Compound  Space group  System  Theory  Remark  Result
In₂NiCu₃Au₂  Amm2  -  MACE-MPA-0 (machine-learned potential)  -  bulk modulus K 108 GPa
Ag₂TaHf₅  P4̄m2  uniaxially strained by +2.4% along [001]  r²SCAN  -  average transverse strain -0.512 %
Ca2Ag  I4/mcm  -  PET-OMAD-S (machine-learned potential)  -  cell volume per atom 29.6 Å3/atom
ZrIrSi  P-62m  -  GGA-PBEsol  -  mean density of states in a window of roughly ±0.2 eV centred on E_F 0.310 states/eV per atom
Co₃MoB₂  P6/mmm  with the lattice vectors of NbCo₃B₂  HSE  doubtful  magnetic moment per atom 0.70 μB/atom
Be₄RbAs₂P  C2/m  -  SevenNet-0 (machine-learned potential)  -  formation energy from the elements -0.29 eV atom⁻¹
Al₂GaZr  P4/mmm  -  r²SCAN+rVV10  -  mean density of states in a window of roughly ±0.2 eV centred on E_F 0.437 states/eV per atom; avg. Fermi velocity v_F 7.197 10⁵ m/s
Ni₄CoPd₂  Imm2  with the lattice vectors of Fe₂CoNi₄  HSE  -  mean density of states in a window of roughly ±0.2 eV centred on E_F 0.324 states/eV per atom; spin polarisation of the electronic states near the Fermi level -32.45 %; largest atomic spin magnetic moment 2.190 μB
PdTi  P4/mmm  -  r²SCAN  -  crystal density 8.182 g cm⁻³; avg. NN distance r_NN 2.748 angstrom; mean Pd-site bond distance (CN = 8) 2.748 angstrom
In₅Pt₂Zr  I4/mmm  -  rMS-RPBEl  doubtful: it includes the strain energy of another functional's geometry  formation energy from the elements -0.35 eV atom⁻¹
GaYO₃  Pm3̄m  -  GGA-PBEsol  -  orientationally averaged effective hole mass (harmonic average) 0.786 mₑ; Hill shear modulus 107.5 GPa; polycrystalline Young's modulus (Hill) 273.7 GPa; elastic modulus C11 362.2 GPa; elastic modulus C12 119.9 GPa
Sn₂InAuCu  P3m1  -  HSE  -  calculated E_g 0.00 eV
MoSrS₃  Pm3̄m  -  rMS-RPBEl  -  cell volume per atom 21.8 Å3/atom
Sr2SiO4  I4/mmm  -  r²SCAN  -  cell volume per atom 12.0 Å3/atom
TlY₃  Pm3̄m  -0.75% (111) biaxial strain  r²SCAN  -  cell volume per atom 28.4 Å3/atom
ZnLaHg₄  Pmma  -  GGA-PBEsol  -  calculated E_g 0.00 eV